At the r2SCAN+rVV10 level, 66.7SiO2–19B2O3–14.3TiO2 glass (mol%) (remark: a learned potential made the glass) shows a density of 2.214 g/cm³, a Young's modulus of 46.0 GPa, a mean coordination of the cations of 3.69, a mean bond length of 1.581 Å and a formation energy of -2.86 eV/atom.
At the r2SCAN+rVV10 level, In15Ge6Te74Se5 glass (remark: a learned potential made the glass) shows a density of 5.650 g/cm³, a Young's modulus of 21.8 GPa, a mean coordination of 2.81, a mean bond length of 2.810 Å and a formation energy of -0.0761 eV/atom.
According to a learned potential, Si0.52Sc0.23Al0.15La0.1O1.258N0.334 glass has a density of 3.354 g/cm³, a number density of 77.39 atoms/nm³ and a mean coordination of the cations of 4.755.
At the r2SCAN+rVV10 level, 73.9ZrO2–17.4HfO2–8.7Y2O3 glass (mol%) (remark: a learned potential made the glass) shows a density of 6.110 g/cm³, a Young's modulus of 139 GPa, a mean coordination of the cations of 6.54, a mean bond length of 2.158 Å and a formation energy of -3.71 eV/atom.
At the r2SCAN+rVV10 level, 51HfO2–40SiO2–9ZrO2 glass (mol%) (remark: a learned potential made the glass) shows a density of 6.231 g/cm³, a Young's modulus of 111 GPa, a mean coordination of the cations of 5.30, a mean bond length of 1.966 Å and a formation energy of -3.38 eV/atom.
At the r2SCAN+rVV10 level, 33.3Ga2O3–66.7HfO2 glass (mol%) (remark: a learned potential made the glass) shows a density of 7.463 g/cm³, a Young's modulus of 123 GPa, a mean coordination of the cations of 5.44, a mean bond length of 2.015 Å and a formation energy of -2.92 eV/atom.
According to r2SCAN+rVV10, La0.44Zr0.35Al0.21O0.67N0.67 glass (remark: a learned potential made the glass) has a density of 5.455 g/cm³, a Young's modulus of 95.7 GPa, a mean coordination of the cations of 5.42, a mean bond length of 2.291 Å and a formation energy of -2.53 eV/atom.
At the r2SCAN+rVV10 level, Ge25Ga22Te53 glass (remark: a learned potential made the glass) shows a density of 5.363 g/cm³, a Young's modulus of 31.0 GPa, a mean coordination of 3.17, a mean bond length of 2.677 Å and a formation energy of -0.122 eV/atom.
At the r2SCAN+rVV10 level, amorphous Ge34Te53Se13 (remark: a learned potential made the glass) shows a density of 5.242 g/cm³, a Young's modulus of 23.4 GPa, a mean coordination of 2.73, a mean bond length of 2.615 Å and a formation energy of 0.00815 eV/atom.
According to r2SCAN+rVV10, Si0.79Ba0.11Mg0.1O0.648N0.761 glass (remark: a learned potential made the glass) has a density of 3.244 g/cm³, a Young's modulus of 140 GPa, a mean coordination of the cations of 4.52, a mean bond length of 1.980 Å and a formation energy of -1.96 eV/atom.
At the r2SCAN+rVV10 level, amorphous Sn50Si28Ga22 oxide (remark: a learned potential made the glass) shows a density of 5.071 g/cm³, a Young's modulus of 97.9 GPa, a mean coordination of the cations of 5.01, a mean bond length of 1.927 Å and a formation energy of -2.09 eV/atom.
According to r2SCAN+rVV10, 54.7Ta2O5–26.4Al2O3–7.5Bi2O3–11.3TiO2 glass (mol%) (remark: a learned potential made the glass) has a density of 6.645 g/cm³, a Young's modulus of 102 GPa, a mean coordination of the cations of 5.39, a mean bond length of 1.956 Å and a formation energy of -2.98 eV/atom.